DFT results

hexagonal Hf3RhPd2Al3 (P-62m); r²SCAN; ρ × λ (worst axis) 41.9 ×10⁻¹⁶ Ω m²